| Compound | Symmetry | System | Method | Result |
|---|---|---|---|---|
| olivine-type CaYGaO<sub>4</sub> | Pnma | - | HSE | calculated minimum direct energy gap 5.38 eV |
| ZnSn(BO<sub>3</sub>)<sub>2</sub> | R-3 | - | r²SCAN | hydrogenic donor binding energy 114.2 meV; hydrogenic donor radius 6.7 angstrom; effective static dielectric constant seen by a point charge 9.7 |
| (011) NaBa<sub>3</sub>O surface | Amm2 | - | the study of adsorption in BEEF-vdW (on RPBE's structures) | standard deviation of the hydrogen adsorption energy over the BEEF-vdW ensemble 0.15 eV |
| NiGa<sub>35</sub>N<sub>36</sub> | P3m1 | - | HSE | calculated energy gap 2.4 eV |
| SrHfSb2 | R-3m | (10-14) surface | r²SCAN | E<sub>vac</sub> − E<sub>F</sub> 3.9 eV |
| Rb2SnAs2 | Ibam | - | derived from HSE06, and from the study of doping limits (r2SCAN+rVV10, against HSE06's band edges) | Fermi energy range ΔE<sub>F</sub> between the two doping limits 2.12 eV |
| chalcopyrite LGSe | - | - | r2SCAN+rVV10 | magnetization M 0.0 μB/atom |
| (10-11) ScCrC<sub>2</sub> surface | P6<sub>3</sub>/mmc | - | r²SCAN | surface energy 2.2 J/m2 |